Calculations on Cs3Mn2GeCl9 (No. 164) with r2SCAN+rVV10 yield an effective mass of electrons of 1.16 m_e.